When the gas-phase dissociative electron attachment e⁻ + Mo(EtCp)(CO)2(NO) → Mo(CO)2(NO)⁻ + EtCp is calculated with r2SCAN-D4//ωB97X-D3(BJ) (remark: not checked against measurements), the thermochemical threshold energy at 0 K is 3.07 eV.
When gas-phase negative ion formation via e⁻ + CF3COF → CF3CO⁻ + F (parent molecule: trifluoroacetyl fluoride) is calculated with B2GP-PLYP-D3(BJ)//ωB97X-D3(BJ) (remark: not checked against measurements), the thermochemical threshold energy at 0 K is 3.52 eV.
When F⁺ fragment ion production via e⁻ + TiF2Cl → TiFCl + F⁺ + 2e⁻ in the gas phase is calculated with ωB97M-V//ωB97X-D3(BJ) (remark: not checked against measurements), the thermochemical threshold energy at 0 K is 23.60 eV.
When the gas-phase dissociative ionization e⁻ + C6HF5 → C6HF4 (SMILES Fc1[c]cc(F)c(F)c1F) + F⁺ + 2 e⁻ (parent molecule: pentafluorobenzene) is calculated with r2SCAN-D4//ωB97X-D3(BJ), the thermochemical threshold energy at 0 K is 22.69 eV.
When Br⁺ fragment ion production via e⁻ + SF2Br → SF2 + Br⁺ + 2e⁻ in the gas phase is calculated with B2GP-PLYP-D3(BJ)//ωB97X-D3(BJ) (remark: not checked against measurements), the thermochemical threshold energy at 0 K is 12.21 eV.
We ran B2GP-PLYP-D3(BJ)//ωB97X-D3(BJ) on the gas-phase dissociative ionization e⁻ + Hf(OiPr)4 → Hf(OiPr)3⁺ + OiPr + 2 e⁻ (remark: not checked against measurements) and found that its thermochemical threshold energy at 0 K is 10.92 eV.
We ran PBE0-D3(BJ)//ωB97X-D3(BJ) on dissociative electron ionisation of an isolated ZrOBr2 molecule into ZrOBr⁺, atomic bromine and 2 outgoing electrons (remark: not checked against measurements) and found that its thermochemical threshold energy at 0 K is 11.53 eV.
We ran r2SCAN-D4//ωB97X-D3(BJ) on the gas-phase ion-pair formation e⁻ + YCl3(NCMe) → YCl2(NCMe)⁺ + Cl⁻ + e⁻ (NCMe: acetonitrile) (remark: not checked against measurements) and found that its thermochemical threshold energy at 0 K is 7.25 eV.
We ran B2GP-PLYP-D3(BJ)//ωB97X-D3(BJ) on H⁺ fragment ion production via e⁻ + SiH3(CF3) → SiH2(CF3) + H⁺ + 2e⁻ in the gas phase (remark: not checked against measurements) and found that its thermochemical threshold energy at 0 K is 17.45 eV.
We ran CCSD(T)//ωB97X-D3(BJ) on dissociative electron ionisation of an isolated InCl(PH3) molecule into In(PH3)⁺, atomic chlorine and 2 outgoing electrons (remark: not checked against measurements) and found that its thermochemical threshold energy at 0 K is 9.65 eV.
When H⁺ fragment ion production via e⁻ + GeH2F → GeHF + H⁺ + 2e⁻ in the gas phase is calculated with PBE0-D3(BJ)//ωB97X-D3(BJ) (remark: not checked against measurements), the thermochemical threshold energy at 0 K is 15.50 eV.
We ran PBE0-D3(BJ)//ωB97X-D3(BJ) on the gas-phase dissociative electron attachment e⁻ + Si(nPr)Cl → SiCl + nPr⁻ (remark: not checked against measurements) and found that its thermochemical threshold energy at 0 K is 3.04 eV.
We ran PBE0-D3(BJ)//ωB97X-D3(BJ) on the gas-phase dipolar dissociation e⁻ + Zn(SiCl3)Cl → ZnCl⁻ + SiCl3⁺ + e⁻ (remark: not checked against measurements) and found that its thermochemical threshold energy at 0 K is 8.84 eV.
When e + Mo(C4H6)(CO)2 → CO + Mo(C4H6)(CO)+ + 2e (dissociative ionization, gas phase) (ligand: butadiene) is calculated with B2GP-PLYP-D3(BJ)//ωB97X-D3(BJ) (remark: not checked against measurements; a ground state's spin is unsure), the thermochemical threshold energy at 0 K is 8.80 eV.
We ran PBE0-D3(BJ)//ωB97X-D3(BJ) on VCl(g) + e⁻ → V⁻(g) + Cl(g) (remark: not checked against measurements) and found that its thermochemical threshold energy at 0 K is 3.88 eV.
When the gas-phase ion-pair dissociation e⁻ + MoOBr2 → MoOBr⁺ + Br⁻ + e⁻ is calculated with CCSD(T)//ωB97X-D3(BJ) (remark: not checked against measurements; some of this molecule's thresholds have a large triples correction), the thermochemical threshold energy at 0 K is 8.72 eV.
We ran r2SCAN-D4//ωB97X-D3(BJ) on e + Pd(O2CH)2 → O2CH + Pd(O2CH)+ + 2e (dissociative ionization, gas phase) (remark: not checked against measurements) and found that its thermochemical threshold energy at 0 K is 12.36 eV.
We ran PBE0-D3(BJ)//ωB97X-D3(BJ) on the gas-phase dissociative ionization e⁻ + BMe2(NEtMe) → BMe2 + NEtMe⁺ (rearranged) + 2 e⁻ (remark: not checked against measurements) and found that its thermochemical threshold energy at 0 K is 10.33 eV.
When the gas-phase dissociative ionization e⁻ + Mo(SiMe3)F5 → Mo(SiMe3)F4⁺ (rearranged) + F + 2 e⁻ is calculated with ωB97M-V//ωB97X-D3(BJ) (remark: not checked against measurements; the neutral has a lower form), the thermochemical threshold energy at 0 K is 10.32 eV.
When e + Y(SH)3 → SH + Y(SH)2+ + 2e (dissociative ionization, gas phase) is calculated with PBE0-D3(BJ)//ωB97X-D3(BJ) (remark: not checked against measurements), the thermochemical threshold energy at 0 K is 10.20 eV.
We ran B2GP-PLYP-D3(BJ)//ωB97X-D3(BJ) on the gas-phase dissociative electron attachment e⁻ + tBuCHO → (CH3)3CCO⁻ + H (parent molecule: 2,2-dimethylpropanal) (remark: not checked against measurements) and found that its thermochemical threshold energy at 0 K is 3.31 eV.
When the gas-phase dissociative electron attachment e⁻ + AlMe2(NH2) → AlMe2⁻ + NH2 is calculated with ωB97M-V//ωB97X-D3(BJ) (remark: not checked against measurements), the thermochemical threshold energy at 0 K is 3.84 eV.
When electron-impact dissociative attachment of SnH3(NH2) gas forming SnH2(NH2) and H⁻ is calculated with B2GP-PLYP-D3(BJ)//ωB97X-D3(BJ) (remark: not checked against measurements), the thermochemical threshold energy at 0 K is 2.49 eV.
When the gas-phase dissociative electron attachment e⁻ + SiH3CH2SiH2Me → SiH3CHSiH2CH3 + H⁻ (parent molecule: 1,3-disilabutane) is calculated with PBE0-D3(BJ)//ωB97X-D3(BJ) (remark: not checked against measurements), the thermochemical threshold energy at 0 K is 3.47 eV.